First-principles data

Q: What does r²SCAN+rVV10 give for a W atom (in Cl5W; bonded to 5 Cl, and to O of the surface) of reacted WCl6 (split into Cl5W (on O and Zr) and Cl (on Zr)) on clean m-ZrO₂(1̄11) (θ = 0.75 nm⁻²) (remark: other products may be lower)?
A: The shortest bond length W-Cl is 2.27 Å, the longest bond length W-Cl is 2.43 Å, the bond length W-O (to the surface) is 1.78 Å and the height above the adsorbate-free surface's top heavy atom is 2.0 Å.

Task: estimate the r²SCAN+rVV10 result for a W atom (bonded to 5 Cl, and to 2 Si and 2 Ni of the surface) of intact adsorbed WCl5 on bare NiSi (010) substrate (Pnma axes, b < a, c) (θ = 0.89 nm⁻²) (remark: the thin slab distorts; the surface is metastable, as it has a lower form; at best metastable, as a reacted form is lower).
Answer: shortest bond length W-Cl 2.31 Å, longest bond length W-Cl 2.62 Å, shortest bond length W-Si (to the surface) 2.53 Å, longest bond length W-Si (to the surface) 2.79 Å, shortest bond length W-Ni (to the surface) 3.08 Å and longest bond length W-Ni (to the surface) 3.20 Å